Crystal	Symmetry	Functional	Calculated least direct gap [eV]
CsSH	I4/m	hybrid DFT (HSE06)	4.56